Computed values

amorphous InGaZnO4 with a low mass density of 5.53 g cm⁻³, 96 O atoms, quenched, defect-free, sample ID 8
functional: r2SCAN with semicore states
remark: such values missed their lab check; a learned potential made the glass
absolute oxygen-17 quadrupolar coupling C_Q averaged over all oxygen atoms: 3.99 MHz
average absolute ¹⁷O NQCC (C_Q) across the 57 sites bonded to 3 metal cations: 4.94 MHz
average absolute ¹⁷O NQCC (C_Q) across the 39 sites bonded to 4 metal cations: 2.60 MHz